* β-Ga2O3 [C2/m], aluminum–gallium complex (Al_Ga–Ga_i), q = +1, 4-fold coordinated Ga site, host Ga–O bond lengths 1.84–1.87 Å: r²SCAN Bader effective charge of an individual Ga atom at a distance of 1.3 Å from the defect center 1.39 e, average Bader charge of 2 O atoms 1.4 Å from the defect center -1.45 e, average Bader charge of 2 O atoms 2.6 Å from the defect center (lower-valued of 2 types at that distance) -1.44 e, average Bader charge of 2 O atoms 2.6 Å from the defect center (higher-valued of 2 types at that distance) -1.29 e, average Bader charge of 2 Ga atoms 3.2 Å from the defect center 1.92 e, Ga QTAIM charge (single atom, 3.3 Å from the defect centre, lower-valued of 2 site types there) 1.29 e
* am-InGaZnO4 with a surface OH concentration of 6.9 per nm², surface Ga atom (bonded to 4 O, and to O of the adsorbate; 2.6 Å below the adsorbate-free surface's top heavy atom) beside intact adsorbed EtOH, θ = 0.86 nm⁻²: r2SCAN on r2SCAN+rVV10 geometries (remark: one small patch, and a learned potential made the glass; the surface is metastable, as it has a lower form) Bader charge on Ga in the ground state 1.95 e, Bader charge on Ga in the core-hole state, including the charge of the hole 2.34 e
* wurtzite GaN, indium–vacancy complex (In_Ga–V_N), charge +1, atom: Ga with 3 N at 1.92 to 1.93 Å, 2.0 Å from the defect: r²SCAN (remark: the vacancy's electrons may be shared out unevenly) ground-state Bader charge of Ga 1.33 e, shift in the QTAIM atomic charge of Ga from its value in the defect-free crystal -0.28 e